Calculated properties

The recoil ejection of N from the surface of bare θ-TaN(0001), ending in Ta (single trajectory, N bonded to 6 Ta atoms of the slab and 1.47 Å lower than the highest atom, given 11.13 eV of kinetic energy along the outward normal, 0.89 nm² supercell, T = 0 K) was studied in r2SCAN molecular dynamics, where its displacement of N along the outward surface normal after 38.28 fs equals 3.57 angstrom, its displacement of N along the outward surface normal after 45.78 fs equals 4.01 angstrom, its displacement of N along the outward surface normal after 57.66 fs equals 4.54 angstrom, its displacement of N along the outward surface normal after 72.64 fs equals 5.07 angstrom and its displacement of N along the outward surface normal after 86.63 fs equals 5.50 angstrom.